Formula; Symmetry; Theory; Remark; Energy relative to the P-6m2 phase [meV atom⁻¹]
ruthenium monoboride (RuB); Immm; optB88-vdW; doubtful: it includes the strain energy of another functional's geometry; 24.43